{"formula": "InGaZnO₄", "sg": "P2/m, monoclinic", "case": "complex of the O self-interstitial and Mg on the Zn site, Ga and Zn ordered in rows, charge +1, spin 1/2, about Cs symmetry, nucleus: In with 5 O at 2.07 to 2.20 Å, 2.59 Å from the atom with the most spin", "xc": "DD-PBE0 on HSE06 geometries", "¹¹⁵In nuclear quadrupole coupling constant [MHz]": 198, "Voronoi spin population of the atom [electrons]": -0.003}
{"formula": "(001)-(2×1) surface of Si, clean away from the reaction site", "case": "reaction Si2H5* → SiH2* + SiH3* (decomposition of an adsorbed fragment; the group's SiH3 moves to a surface Si atom that is three or more bonds from its site, and its Si atom bonds to a surface Si atom that is bonded to its site) at neighbouring atoms of two dimers in one row (Si-Si2H5 and Si-H), cell cross-section 2.36 nm² parallel to the surface", "xc": "r2SCAN+rVV10", "remark": "a bare dimer is flat rather than buckled in some state", "newly formed Si–Si bond length in the product (shorter of two) [angstrom]": 2.32, "Si–Si interatomic distance in the product geometry, longer of the two new bonds [angstrom]": 2.35}